* hydroxylated monoclinic HfO2(-111), with 2.3 terminal OH and 2.3 bridging OH per nm², butanethiol adsorbed, 1.31 nm² cell: transition-state theory on ωB97M-V//r2SCAN+rVV10 (remark: not checked against measurements) kB T² d ln k_des/dT for molecular desorption at 250 °C 1.17 eV, 150 °C rate constant for desorption as the intact molecule, as log10(k/s⁻¹) 4.1, 250 °C rate constant for desorption as the intact molecule, as log10(k/s⁻¹) 6.8, 350 °C rate constant for desorption as the intact molecule, as log10(k/s⁻¹) 8.5, 450 °C rate constant for desorption as the intact molecule, as log10(k/s⁻¹) 9.8
* bare TiN(100), reaction [C7H8N]* + MoCl5 → Cl* + [C7H8N]MoCl4* at a full inhibitor layer of p-toluidine (bound by toluidine → C7H8N* + ½ H2; 5.6 per nm²), less one molecule per cell,, 1.78 nm² cell, gas at 10 Pa: transition-state theory on optB88-vdW//r2SCAN+rVV10 (remark: not checked against measurements; each molecule is taken to wait as the bound ion; from a constrained structure, not a true saddle; the adsorbed precursor is ionized, so this holds only at about one per cell; the top may be a constrained point on the way into the layer; the top of the way in, as none of the reaction's own was located; with estimated vibrations) Arrhenius parameter Ea for the rate constant from the adsorbed state at 400 °C 2.16 eV, log10 of the rate constant from the adsorbed state in s⁻¹ at 400 °C -5.0, log10 of the forward turnover frequency in s⁻¹ at 400 °C, neglecting the reverse reaction -8.7